Computed values

Off-center P on Ti's site in TiSi2 (Cmcm) was studied in RPBE (remark: not checked against measurements), where its E_f − E_f,min for P sites, Ti-rich limit bounded by zero native defect formation energy equals 4.18 eV, its E_f − E_f,min for P sites, Si-rich limit bounded by zero native defect formation energy equals 0.90 eV and its defect formation energy relative to the lowest-energy P site, with chemical potentials halfway between their extremes equals 2.54 eV.